| Crystal | Space group | Theory | Result | experimental value |
|---|---|---|---|---|
| BaPb3Te4 | Cmmm | r²SCAN+rVV10 | mean Bader basin volume (Ba) 28.3 Å³; mean Bader basin volume (Pb) 28.5 Å³; mean Bader basin volume (Te) 44.5 Å³ | - |
| tetragonal BiPO4 | I4_1/amd, no. 141 | r²SCAN+SOC | r2SCAN gap with the coupling 4.08 eV | BiPO4 (phase not stated): band gap 4.2 eV (approximate value) |
| rhombohedral Ba8P3NCl4 | R-3m, no. 166 | r²SCAN+rVV10 | electrons per atom (filled shells, Cl 3p) 5.7; band centre from the valence band top (filled shells, Cl 3p) -4.75 eV | - |
| CrNi2Rh | P4/mmm | DFT (r2SCAN) | reflectance (450 nm) 70 %; reflectance (550 nm) 69 %; reflectance (633 nm) 67 %; reflectance (650 nm) 66 % | - |